tetragonal CePd₂Ga₂ [#129] / r²SCAN / number of electrons in occupied 5d states per Ce atom: 2.0 / centroid of the occupied Ce 5d PDOS (EF = 0): -2.44 eV / number of electrons in occupied 4f states per Ce atom: 1.1 / centroid of the occupied Ce 4f PDOS (EF = 0): -0.35 eV / number of electrons in occupied 4d states per Pd atom: 9.2 / centroid of the occupied Pd 4d PDOS (EF = 0): -3.48 eV
cubic La₂O₃ / r²SCAN / number of electrons in occupied 5d states per La atom: 1.2 / occupied La 5d band center relative to the valence band maximum: -1.58 eV / number of electrons in occupied 4f states per La atom: 0.2 / occupied La 4f band center relative to the valence band maximum: -0.75 eV / number of electrons in occupied 2p states per O atom: 4.8 / occupied O 2p band center relative to the valence band maximum: -1.10 eV
monoclinic C₁₄H₁₄CdN₄S₂ [#14] / r2SCAN+rVV10 / number of electrons in occupied 4d states per Cd atom: 10 / occupied Cd 4d band center relative to the valence band maximum: -7.31 eV / number of electrons in occupied 2p states per C atom: 2.8 / occupied C 2p band center relative to the valence band maximum: -4.63 eV / number of electrons in occupied 2p states per N atom: 3.9 / occupied N 2p band center relative to the valence band maximum: -4.81 eV
cubic YCo₄Al [#216] / r²SCAN / number of electrons in occupied 4d states per Y atom: 2.6 / centroid of the occupied Y 4d PDOS (EF = 0): -2.87 eV / number of electrons in occupied 3d states per Co atom: 7.8 / centroid of the occupied Co 3d PDOS (EF = 0): -2.65 eV / number of electrons in occupied 3p states per Al atom: 2.5 / centroid of the occupied Al 3p PDOS (EF = 0): -3.28 eV
monoclinic KBe₂ScF₈ [#12] / r²SCAN / number of electrons in occupied 3p states per K atom: 6.0 / occupied K 3p band center relative to the valence band maximum: -9.15 eV / number of electrons in occupied 3d states per Sc atom: 1.0 / occupied Sc 3d band center relative to the valence band maximum: -3.23 eV / number of electrons in occupied 2p states per F atom: 5.6 / occupied F 2p band center relative to the valence band maximum: -2.04 eV
triclinic C₃₆H₃₀I₂P₂Pd [#2] / r2SCAN+rVV10 / number of electrons in occupied 5p states per I atom: 5.4 / occupied I 5p band center relative to the valence band maximum: -0.95 eV
triclinic MgIn₂(BO₃)₂ [#2] / r²SCAN / number of electrons in occupied 2p states per O atom: 5.0 / occupied O 2p band center relative to the valence band maximum: -3.95 eV
monoclinic Hf₂NiGa₃ [#8] / r²SCAN / number of electrons in occupied 4p states per Ga atom: 2.4 / centroid of the occupied Ga 4p PDOS (EF = 0): -3.50 eV
rhombohedral Ca₂Ru₂Zn₁₅ [#166] / r²SCAN / number of electrons in occupied 4d states per Ru atom: 7.9 / centroid of the occupied Ru 4d PDOS (EF = 0): -2.22 eV / number of electrons in occupied 3d states per Zn atom: 10 / centroid of the occupied Zn 3d PDOS (EF = 0): -7.65 eV
Li4Ni3Fe(PO4)4 [Pm] / r2SCAN+U / number of electrons in occupied 3d states per Ni atom: 8.2 / occupied Ni 3d band center relative to the valence band maximum: -3.96 eV / number of electrons in occupied 3d states per Fe atom: 6.2 / occupied Fe 3d band center relative to the valence band maximum: -3.20 eV / number of electrons in occupied 3p states per P atom: 1.0 / occupied P 3p band center relative to the valence band maximum: -7.07 eV
Zr6P5 [C2/m] / r²SCAN / number of electrons in occupied 4d states per Zr atom: 3.2 / centroid of the occupied Zr 4d PDOS (EF = 0): -3.12 eV / number of electrons in occupied 3p states per P atom: 3.7 / centroid of the occupied P 3p PDOS (EF = 0): -4.25 eV
K4SmNp3O12 [P-1] / r2SCAN+U / number of electrons in occupied 3p states per K atom: 6.0 / occupied K 3p band center relative to the valence band maximum: -12.82 eV / number of electrons in occupied 5d states per Sm atom: 1.2 / occupied Sm 5d band center relative to the valence band maximum: -3.57 eV / number of electrons in occupied 6d states per Np atom: 1.6 / occupied Np 6d band center relative to the valence band maximum: -3.85 eV
Yb₂Sn₂O₇ pyrochlore / r²SCAN / number of electrons in occupied 5d states per Yb atom: 1.1 / occupied Yb 5d band center relative to the valence band maximum: -2.81 eV / number of electrons in occupied 4f states per Yb atom: 13.1 / occupied Yb 4f band center relative to the valence band maximum: -1.35 eV / number of electrons in occupied 5s states per Sn atom: 0.6 / occupied Sn 5s band center relative to the valence band maximum: -6.33 eV
Zr3Zn5 [Cmcm] / r²SCAN / number of electrons in occupied 4d states per Zr atom: 3.6 / centroid of the occupied Zr 4d PDOS (EF = 0): -1.52 eV / number of electrons in occupied 3d states per Zn atom: 9.9 / centroid of the occupied Zn 3d PDOS (EF = 0): -7.23 eV
triclinic C₁₃H₁₀BrClN₂PdS [#2] / r2SCAN+rVV10 / number of electrons in occupied 3p states per Cl atom: 5.0 / occupied Cl 3p band center relative to the valence band maximum: -3.47 eV
tetragonal NaPdPS₄ [#140] / r²SCAN / number of electrons in occupied 4d states per Pd atom: 8.9 / occupied Pd 4d band center relative to the valence band maximum: -2.16 eV / number of electrons in occupied 3p states per P atom: 2.8 / number of electrons in occupied 3p states per S atom: 4.6 / occupied S 3p band center relative to the valence band maximum: -3.05 eV
orthorhombic FeTaO₄ [#35] / r2SCAN+U / number of electrons in occupied 3d states per Fe atom: 5.6 / occupied Fe 3d band center relative to the valence band maximum: -5.81 eV / number of electrons in occupied 5d states per Ta atom: 2.3 / occupied Ta 5d band center relative to the valence band maximum: -4.14 eV / number of electrons in occupied 2p states per O atom: 5.0 / occupied O 2p band center relative to the valence band maximum: -2.82 eV
AlNSBr3 [P21/c] / r2SCAN+rVV10 / number of electrons in occupied 3p states per Al atom: 1.0 / occupied Al 3p band center relative to the valence band maximum: -2.77 eV / number of electrons in occupied 2p states per N atom: 3.7 / occupied N 2p band center relative to the valence band maximum: -5.21 eV / number of electrons in occupied 3p states per S atom: 3.0 / occupied S 3p band center relative to the valence band maximum: -4.47 eV
monoclinic Rb₂TiCl₂F₄ [#12] / r²SCAN / number of electrons in occupied 4p states per Rb atom: 6.0 / occupied Rb 4p band center relative to the valence band maximum: -7.84 eV / number of electrons in occupied 3d states per Ti atom: 1.9 / occupied Ti 3d band center relative to the valence band maximum: -3.16 eV / number of electrons in occupied 3p states per Cl atom: 5.6 / occupied Cl 3p band center relative to the valence band maximum: -0.62 eV
triclinic C₁₄H₂₁NO₂S [#1] / r2SCAN+rVV10 / number of electrons in occupied 2p states per C atom: 3.0 / occupied C 2p band center relative to the valence band maximum: -4.11 eV / number of electrons in occupied 1s states per H atom: 0.7 / occupied H 1s band center relative to the valence band maximum: -4.87 eV / number of electrons in occupied 2p states per O atom: 4.8 / occupied O 2p band center relative to the valence band maximum: -3.15 eV
monoclinic NaGdCoWO₆ [#4] / r2SCAN+U / number of electrons in occupied 5d states per Gd atom: 1.2 / occupied Gd 5d band center relative to the valence band maximum: -3.46 eV / number of electrons in occupied 4f states per Gd atom: 7.1 / occupied Gd 4f band center relative to the valence band maximum: -2.92 eV / number of electrons in occupied 3d states per Co atom: 7.1 / occupied Co 3d band center relative to the valence band maximum: -2.53 eV
orthorhombic In₂W₃O₁₂ / r²SCAN / number of electrons in occupied 5s states per In atom: 0.4 / occupied In 5s band center relative to the valence band maximum: -5.38 eV / number of electrons in occupied 5p states per In atom: 0.6 / occupied In 5p band center relative to the valence band maximum: -3.63 eV / number of electrons in occupied 5d states per W atom: 3.2 / occupied W 5d band center relative to the valence band maximum: -3.25 eV
monoclinic V₂O₅ [#14] / r2SCAN+rVV10 / number of electrons in occupied 3d states per V atom: 2.9 / occupied V 3d band center relative to the valence band maximum: -3.25 eV / number of electrons in occupied 2p states per O atom: 4.7 / occupied O 2p band center relative to the valence band maximum: -2.29 eV
tetragonal Cs₂HgTe₂ [#139] / r2SCAN+rVV10 / number of electrons in occupied 5p states per Te atom: 5.1 / occupied Te 5p band center relative to the valence band maximum: -0.94 eV
C16H15ClN2OS [P-1] / r2SCAN+rVV10 / number of electrons in occupied 2p states per N atom: 3.6 / occupied N 2p band center relative to the valence band maximum: -6.29 eV / number of electrons in occupied 3p states per S atom: 4.4 / occupied S 3p band center relative to the valence band maximum: -1.34 eV / number of electrons in occupied 3p states per Cl atom: 5.1 / occupied Cl 3p band center relative to the valence band maximum: -3.40 eV
triclinic C₁₂H₁₄N₁₀O [#2] / r2SCAN+rVV10 / number of electrons in occupied 2p states per C atom: 2.4 / occupied C 2p band center relative to the valence band maximum: -5.08 eV / number of electrons in occupied 1s states per H atom: 0.5 / occupied H 1s band center relative to the valence band maximum: -6.60 eV / number of electrons in occupied 2p states per O atom: 5.0 / occupied O 2p band center relative to the valence band maximum: -3.54 eV
Sr2MnPaS6 [P21/c] / r²SCAN / number of electrons in occupied 3d states per Mn atom: 5.3 / centroid of the occupied Mn 3d PDOS (EF = 0): -3.34 eV / number of electrons in occupied 6d states per Pa atom: 2.9 / number of electrons in occupied 5f states per Pa atom: 1.7 / centroid of the occupied Pa 5f PDOS (EF = 0): -1.61 eV / number of electrons in occupied 3p states per S atom: 4.8
tetragonal Y₄NiIn₃ [#123] / r²SCAN / number of electrons in occupied 4d states per Y atom: 2.1 / centroid of the occupied Y 4d PDOS (EF = 0): -1.98 eV / number of electrons in occupied 3d states per Ni atom: 8.9 / centroid of the occupied Ni 3d PDOS (EF = 0): -1.76 eV / number of electrons in occupied 5s states per In atom: 1.1 / centroid of the occupied In 5s PDOS (EF = 0): -5.83 eV
Hf3RhSi3 [Cmcm] / r²SCAN / number of electrons in occupied 5d states per Hf atom: 3.2 / centroid of the occupied Hf 5d PDOS (EF = 0): -2.50 eV / number of electrons in occupied 4d states per Rh atom: 8.3 / centroid of the occupied Rh 4d PDOS (EF = 0): -3.46 eV / number of electrons in occupied 3p states per Si atom: 2.9 / centroid of the occupied Si 3p PDOS (EF = 0): -4.06 eV
monoclinic Ba₃(SeO₃)₂Br₂ [#15] / r²SCAN / number of electrons in occupied 5p states per Ba atom: 5.9 / occupied Ba 5p band center relative to the valence band maximum: -10.82 eV / number of electrons in occupied 4p states per Se atom: 2.1 / occupied Se 4p band center relative to the valence band maximum: -4.61 eV / number of electrons in occupied 4p states per Br atom: 5.8 / occupied Br 4p band center relative to the valence band maximum: -1.30 eV
Ba2CdRuO6 [C2/m] / r²SCAN / number of electrons in occupied 5p states per Ba atom: 5.9 / centroid of the occupied Ba 5p PDOS (EF = 0): -11.28 eV / number of electrons in occupied 4d states per Cd atom: 9.9 / centroid of the occupied Cd 4d PDOS (EF = 0): -7.16 eV / number of electrons in occupied 4d states per Ru atom: 5.4 / centroid of the occupied Ru 4d PDOS (EF = 0): -4.78 eV
monoclinic YZr₅ [#8] / r²SCAN / number of electrons in occupied 4d states per Y atom: 2.3 / centroid of the occupied Y 4d PDOS (EF = 0): -1.31 eV / number of electrons in occupied 4d states per Zr atom: 3.0 / centroid of the occupied Zr 4d PDOS (EF = 0): -1.35 eV